* otherwise H-passivated Si(001)-(2×1) surface, band of the umbrella of GeH3 bonded to Ge (one mode per cell) at the reacting site after the step GeH4(g) → GeH3* + H* (at the two atoms of one dimer (bare Ge and bare Ge)), cell covering 2.4 square nanometres: rev-vdW-DF2 (remark: the product may have lower forms) vibrational frequency in the harmonic approximation 742 1/cm
* single Sb atom on free-standing monolayer 1H-TaS2 with one S of the top layer substituted by O: RPBE on rev-vdW-DF2 geometries (remark: not checked against measurements) through-layer migration barrier for an atom landing on the upper face, relative to its landing site 4.24 eV, Eb(bottom→top) through the sheet, referenced to the landing site 4.47 eV
* amorphous Si3N4 with 4.3 NH2 and 4.3 NH per nm², Mo atom (bonded to 4 N, and to N of the surface) of intact adsorbed Mo(NMe2)4, coverage 0.86 per nm²: r2SCAN on r2SCAN+rVV10 geometries (remark: one small patch, and a learned potential made the glass; the surface is metastable, as it has a lower form; partly dissociated, with a bond stretched by over 18%; a bond of the surface opens) ground-state partial charge on Mo from Bader analysis 1.81 e, Bader charge on Mo in the core-hole state, including the charge of the hole 1.60 e, increase in the adsorbate's Bader electron population with the core hole (an overestimate of the charge transfer) 0.21
* amorphous Ga-Zn mixed oxide with a molar Ga-to-Zn ratio of 1:5, O atom (bonded to 3 Zn; to 4 Zn without the defect; 1.71 Å from the defect) at interstitial H (charge +1; as a hydroxyl; nearest metals Zn at 2.4 Å, Zn at 2.4 Å, Zn at 2.6 Å, Zn at 2.8 Å and Zn at 2.8 Å): LAK on r2SCAN geometries (remark: such values missed their lab check; a learned potential made the glass; includes a lasting rearrangement of the glass) ¹⁷O quadrupolar coupling constant C_Q 3.94 MHz
* dipolar dissociation (DD) channel e⁻ + RuF3Cl → F⁻ + [RuF2Cl]⁺ + e⁻ (gas phase): CCSD(T)//ωB97X-D3(BJ) (remark: not checked against measurements; some of this molecule's thresholds have a large triples correction; a ground state's spin is unsure) 0 K thermochemical threshold energy 10.09 eV
* excess Ag atom in non-crystalline Na2Si2O5, defect charge +1, ensemble average over cells: r²SCAN (remark: not checked against measurements; a learned potential made the glass) effective migration barrier over 10 Å, measured from the lowest site 1.11 eV
* amorphous InGaZnO4 of low density (5.24 g/cm³), Ga atom (neighbours O at 1.82, 1.86 and 1.94 Å; H at 1.62 Å; nearest metal Ga at 2.94 Å; 1.62 Å from the defect) at interstitial H (charge -1; as H on metal; nearest metals Ga at 1.6 Å, Zn at 1.8 Å, Ga at 3.0 Å, Zn at 3.2 Å and Ga at 3.3 Å): LAK ΔSCF on r2SCAN geometries (remark: not checked against measurements; a learned potential made the glass; usually not the lowest form at this charge; without the cell's charged background, about 0.2 eV higher per unit of positive charge) Ga 2p core-level binding energy shift relative to the Ga average in the defect-free film -0.02 eV
* a-SiO2 with an OH site density of 4.1 sites/nm², reaction [C2H3O2]* + Ru(EtCp)(NC4H4) → EtCp* + [C2H3O2]Ru(NC4H4) (Ru(EtCp)(NC4H4) = (ethylcyclopentadienyl)(pyrrolyl)ruthenium) at a full inhibitor layer of acetic acid (bound by AcOH + OH* → C2H3O2* + H2O; 3.4 per nm²), cell footprint 1.45 nm²: r2SCAN+rVV10 (remark: not checked against measurements; one patch of a glass that a learned potential made; the slab has a lower form) overall energy change of reaction from isolated reactants to isolated products 2.71 eV
* amorphous In-Ga-Zn-O (In:Ga:Zn = 5:1:3), O atom (of a hydroxyl; neighbours In at 2.18 Å (which has 6 O), Zn at 2.20 Å (6 O), In at 2.25 Å (6 O); H at 0.978 Å; 0.98 Å from the defect) at interstitial H (charge +1; as a hydroxyl; nearest metals In at 2.6 Å, Zn at 2.6 Å, In at 2.6 Å, In at 2.6 Å and In at 2.7 Å): r²SCAN (remark: not checked against measurements; a learned potential made the glass; without the cell's charged background, about 0.2 eV higher per unit of positive charge; with the core hole its sign may differ) O 1s BE shift (initial state only) vs. mean O BE of the defect-free film 0.84 eV, defect-induced initial-state shift in the O 1s binding energy of the same atom 1.70 eV
* monoclinic hafnium(IV) oxide, Ta in an interstitial position (Ta_i), net magnetization 0 μB (q = +1), 1 μB (q = 0): r²SCAN (remark: from an extrapolated curve; such barriers missed their lab check, and real ones can be far lower) classical electron capture barrier at charge +1 from the configuration coordinate diagram 0.05 eV, Marcus electron-capture barrier, q = +1 0.01 eV
* stack of MoSe2, WSe2 and WSe2 (bottom to top) in AbA BaB CbC stacking, site letters run upward, cations lowercase and anions uppercase, layers constrained to equal in-plane lattice constants: HSE06 on r2SCAN+rVV10 geometries (remark: not checked against measurements) theoretical Eg 1.55 eV
* hydrogen-covered (000-1) surface of 4H-SiC, neutral P atom on C's site, calculated in a cell of 0.98 square nanometers: r2SCAN+rVV10 mean length of the P atom's bonds to the host (in the top atomic layer) 2.24 Å, mean length of the P atom's bonds to the host (in the top atomic layer, without that site's H) 2.20 Å
* amorphous Al2O3 with 7.2 OH per nm², carrying the product of MoF6 → MoF5* + F* (with one of the surface's O pulled off it and onto the Mo in the product's settled form, so that the unit has no bond to the surface), reaction MoOF5* + H2 → MoHOF4* + HF, 1.11 nm² cell, gas at 10 Pa: transition-state theory on HSE06-D3(BJ)//r2SCAN+rVV10 (remark: not checked against measurements; one patch of a glass that a learned potential made; the precursor's own reaction is doubtful; the slab has a lower form) Arrhenius activation energy of the surface reaction starting from the adsorbed state at 250 °C 1.68 eV, log k (base 10, k in s⁻¹) for the surface reaction from the adsorbed state at 250 °C -5.3, log10 of the back-reaction rate constant in s⁻¹ at 250 °C 3.0, EA (Arrhenius) for volatile product desorption at 250 °C 0.42 eV, log10 of the rate coefficient for desorption of the gaseous product in s⁻¹ at 250 °C 11.7, base-10 logarithm of the reactive sticking coefficient, 250 °C -18.6
* substitutional C on Si sites at the Σ11 (113)[1-10] symmetric tilt grain boundary of fluorite-type CoSi2, one solute per 0.94 nm² of boundary area: PBEsol (remark: not checked against measurements) segregation energy at the most stable site, relative to a substitutional site in bulk CoSi2 (negative = favorable segregation) -1.26 eV
* clean TiN(100), ordered monolayer of the phosphonic acid C11H25O3P (R-PO(OH)2 → RPO3H* + ½ H2, R = undecyl): r2SCAN+rVV10 on rev-vdW-DF2 geometries (remark: not checked against measurements; a small difference, which magnifies errors) differential reaction energy per molecule from 3.20 to 3.74 molecules/nm² (negative = favorable) -4.5 eV, differential reaction energy per molecule from 3.74 to 4.48 molecules/nm² (negative = favorable) -4.6 eV
* N2(ads) → 2 N(ads) on Mo(110) covered with 7.1 NH nm⁻², 1.12 nm² of surface per periodic cell: optB88-vdW//rev-vdW-DF2 (remark: the same calculation in rev-vdW-DF2 missed its lab check on clean surfaces' barriers; the layer has a lower arrangement that the search missed; the layer rearranges into a higher form than its reference, and a lower one may exist; the search may have missed a lower arrangement of the layer; any barrier to entering the layer is left out) energy of the activated complex relative to the reactant in the gas phase -0.32 eV
* ligand-exchange pathway from WO2Cl2 + Zn(C2H5)2 to WO2(C2H5)Cl + Zn(C2H5)Cl in the gas phase: ωB97X-D3(BJ) 298 K reaction entropy at 1 bar 5.1 J/(mol K), change in zero-point energy on reaction 1.0 kJ/mol
* ScSi (Cmcm), interstitial Si: PBEsol (remark: the same calculation in r2SCAN missed its lab check on diffusion in compounds) activation energy for migration along [100] 1.63 eV, Ea for diffusion ∥ a, including the formation energy, stoichiometric material at 300 °C 4.57 eV, migration barrier along c 1.53 eV, Q∥c (formation plus migration), stoichiometric crystal at 300 °C 4.48 eV
* amorphous In-Ga mixed oxide with a molar In-to-Ga ratio of 1:1, O atom (bonded to 2 In and 1 Ga at 1.88 to 2.16 Å), defect-free, melt-quenched sample 2: r2SCAN with semicore states (remark: such values missed their lab check; a learned potential made the glass) ¹⁷O quadrupolar coupling constant C_Q 4.02 MHz
* single gas-phase pair of neutral Xe and Hg atoms, for the lowest-energy unrestricted determinant found: scalar-relativistic r2SCAN ⟨S²⟩ value at R = 2.6 Å 0.00, ⟨S²⟩ value at R = 2.8 Å 0.00, ⟨S²⟩ value at R = 3 Å 0.00, ⟨S²⟩ value at R = 3.25 Å 0.00, ⟨S²⟩ value at R = 3.5 Å 0.00, ⟨S²⟩ value at R = 3.75 Å 0.00
* gaseous B(PH3), name: (phosphine)boron: binary-encounter-Bethe (BEB) theory on Hartree-Fock orbitals with an ωB97M-V threshold (remark: not checked against measurements; a ground state's spin is unsure) electron collisional ionisation rate coefficient in a Maxwellian plasma with kT_e = 2 eV 9.3e-16 m³/s, electron collisional ionisation rate coefficient in a Maxwellian plasma with kT_e = 3 eV 4.5e-15 m³/s, electron collisional ionisation rate coefficient in a Maxwellian plasma with kT_e = 5 eV 1.9e-14 m³/s, electron collisional ionisation rate coefficient in a Maxwellian plasma with kT_e = 10 eV 7.1e-14 m³/s
* amorphous In-Ga-Zn-O (In:Ga:Zn = 3:1:1), In atom (bonded to 5 O; to 6 O without the defect; 2.46 Å from the defect) at interstitial H (charge +1; as a hydroxyl; nearest metals In at 2.5 Å, Ga at 2.6 Å, In at 2.7 Å, In at 2.7 Å and In at 2.8 Å): HSE06 on r2SCAN geometries (remark: such values missed their lab check, which had only other elements; a learned potential made the glass) indium-115 quadrupolar coupling C_Q 291 MHz
* Ru(0001)-(2×2) with 0.25 ML of O in hcp sites, surface Ru atom (bonded to 9 Ru, and to C of the adsorbate; 1.1 Å below the adsorbate-free surface's top heavy atom) beside intact adsorbed CO, surface coverage 0.99 nm⁻²: r2SCAN ΔSCF on r2SCAN+rVV10 geometries Ru 3d5/2 BE (vs. EF, one-point calibration to experiment) 279.78 eV, Ru 3d5/2 relative binding energy (substrate line set to zero) -0.21 eV, Ru 3d5/2 core-level shift excluding final-state screening, relative to the same line of the substrate -0.39 eV, screening component of the substrate-referenced ruthenium 3d5/2 binding-energy shift 0.18 eV
* the gas-phase dissociation SbHCl2⁻ → SbHCl⁻ + Cl: ωB97M-V//ωB97X-D3(BJ) (remark: not checked against measurements) dissociation energy D_0 3.46 eV